Computed values

Q: What does DD-PBE0 on HSE06 geometries give for Sr on Hf's site next to Ti on Hf's site in monoclinic HfO2 in P21/c (charge -1, spin 1/2, about C1 symmetry, nucleus: O with 1 O at 2.12 Å and 3 Hf at 2.13 to 2.20 Å, with the most spin) (remark: this charge is never the stable one)?
A: The isotropic ¹⁷O hyperfine coupling a is -68.9 MHz, the axial ¹⁷O hyperfine coupling b (A∥ = a + 2b) is -94.7 MHz, the quadrupole coupling eQVzz/h of ¹⁷O is -8.74 MHz and the net spin on the atom (in its Voronoi cell) is 0.582 electrons.

Task: estimate the r2SCAN meta-GGA result for an O atom (bonded to 3 Ga; 3.14 Å from the defect) at an O vacancy holding two H (charge +2; as one H on metal and a hydroxyl; the missing O was bonded to 2 In and 1 Ga; nearest metals Ga at 1.9 Å, In at 2.3 Å, In at 2.4 Å, In at 3.4 Å and Ga at 3.5 Å) in amorphous In-Ga oxide (In:Ga = 1:2) (remark: not checked against measurements; a learned potential made the glass; includes a lasting rearrangement of the glass; without the cell's charged background, about 0.2 eV higher per unit of positive charge; with the core hole its sign may differ).
Answer: initial-state O 1s binding-energy shift (relative to its element's mean in the defect-free film) 0.23 eV and initial-state O 1s binding-energy shift (relative to the same atom without the defect) -0.14 eV

Q: What does r2SCAN on HSE06 geometries give for a pair made of indium incorporated on the gallium sublattice and an oxygen vacancy defect in β-gallia in C2/m, No. 12 (charge +1, spin 1/2, on the Ga site with 4 O at a mean 1.84 Å and the O site with 3 Ga at a mean 1.91 Å, about Cs symmetry, nucleus: Ga with 4 O at 1.82 to 1.92 Å, 5.6 Å from the atom with the most spin) (remark: this charge is never the stable one; the isotropic part lacks core polarization; in a test radical the isotropic part was over 25% off the all-electron value)?
A: The isotropic ⁶⁹Ga hyperfine coupling a is 33.6 MHz and the axial ⁶⁹Ga hyperfine coupling b (A∥ = a + 2b) is 0.97 MHz.

Q: What does DD-RSH-CAM give for cobalt in an interstitial position in ordered Mg0.75Cd0.25Te in P-43m, No. 215 (ordered phase of the alloy) (remark: a lower state may be missing; this method missed its lab check on levels)?
A: The emission width at 300 K (hole capture at charge +1) is 0.32 eV.

Task: estimate the PBEsol on HSE06 geometries result for ruthenium incorporated on the silicon sublattice in 4H-carborundum (4H polytype, charge -1, spin 1/2, on the hexagonal site of Si, about Cs symmetry, nucleus: Si with 4 C at 1.87 to 1.90 Å, 3.09 Å from the atom with the most spin, mean of 2 alike) (remark: the isotropic part lacks core polarization).
Answer: isotropic ²⁹Si hyperfine coupling a -9.26 MHz and axial ²⁹Si hyperfine coupling b (A∥ = a + 2b) -0.71 MHz

Task: estimate the r2SCAN+rVV10 result for the band of the scissor of SiH2 bonded to I and O (one mode per cell) at the reacting site before the step O-SiH2I* + H2O → O-SiH2(OH)* + HI (earlier: SiH2I2 binds at O-H and loses I as HI) on low-cristobalite SiO2(101) (single-silanol coverage: 4.9 nm⁻²) (simulation cell of 1.6 nm²) (remark: not checked against measurements).
Answer: infrared intensity (per cell, field normal to the surface) 8.3 km/mol

Q: What does ωB97M-V/SMD//B3LYP-D4 with no outer waters and a literature proton hydration energy give for [Sr(C2H4NO2)(H2O)7]⁺(aq) = [Sr(C2H4NO2)(OH)(H2O)6](aq) + H⁺(aq) (ligand, in any protonation state: glycinate) (remark: this method missed its lab check; the method's mean absolute error on like measurements is 4.1 log units)?
A: The pKa at 25 °C is 16.8 and the standard Gibbs energy of reaction at 25 °C is 95.7 kJ/mol.

Task: estimate the rev-vdW-DF2 result for Ti single adatom on one-layer MoS2, 3% biaxial stretch (remark: the same calculation in r2SCAN+rVV10 missed its lab check on barriers; assumes that the spin changes freely along the path; functionals disagree on its spin).
Answer: hopping diffusion barrier in the easiest direction 0.798 eV